When Cu2TiO4 (space group Imma) is calculated with r2SCAN+U, the shear modulus is 52 GPa and the Young's modulus is 141 GPa.

We ran r2SCAN+rVV10 on Bi2Mg10Te7 (space group P21) and found that its shear modulus is 11 GPa and its Young's modulus is 31 GPa.

We ran r²SCAN on Ca5Fe6O14 (space group Cmc21) and found that its shear modulus is 32 GPa and its Young's modulus is 86 GPa.

When Mg2SnGeP4 (space group I-4) is calculated with r²SCAN, the shear modulus is 32 GPa and the Young's modulus is 83 GPa.

When LuIrB4 (space group Pbam) is calculated with r²SCAN, the shear modulus is 142.5 GPa and the Young's modulus is 358 GPa.

We ran r2SCAN+rVV10 on Sc2RuCd (space group Fm-3m) and found that its shear modulus is 33 GPa and its Young's modulus is 91 GPa.

We ran r²SCAN on orthorhombic calcium dichloride (space group Pnnm) and found that its shear modulus is 14 GPa and its Young's modulus is 34 GPa.

We ran r²SCAN on TaRhCu (space group Pnma) and found that its shear modulus is 74 GPa and its Young's modulus is 201 GPa.

When Fe2MoO5 (space group P21/m) is calculated with r2SCAN+U, the shear modulus is 29 GPa and the Young's modulus is 79 GPa.

We ran r2SCAN+U on NiMnCr2O6 (space group R3) and found that its shear modulus is 120 GPa and its Young's modulus is 306 GPa.

We ran r²SCAN on Ba3Ir5O15 (space group P4/mbm) and found that its shear modulus is 86 GPa and its Young's modulus is 226 GPa.

We ran r²SCAN on Mn4BiAs2 (space group P63/mmc) and found that its shear modulus is 25 GPa and its Young's modulus is 66 GPa.

We ran r2SCAN+U on lanthanum nickel manganese oxide (space group P21/c) and found that its shear modulus is 82 GPa and its Young's modulus is 211 GPa.

When La2CuMnO6 (space group P-1) is calculated with r2SCAN+U, the shear modulus is 67 GPa and the Young's modulus is 176 GPa.

When Na2Li4Co2O5 (space group Pmn21) is calculated with r2SCAN+U, the shear modulus is 30 GPa and the Young's modulus is 79 GPa.

When LiY2ZrON3 (space group R3m) is calculated with r2SCAN+rVV10, the shear modulus is 74 GPa and the Young's modulus is 190 GPa.